DFT results

* InGaZnO4 in a low-density amorphous state at 4.75 g/cm³, In atom (neighbours O at 1.99, 2.03, 2.07 and 2.14 Å; nearest metal Ga at 2.89 Å), quenched, defect-free, sample ID 7: r²SCAN (remark: not checked against measurements; a learned potential made the glass) initial-state In 1s binding-energy shift (relative to its element's mean in the defect-free film) 0.39 eV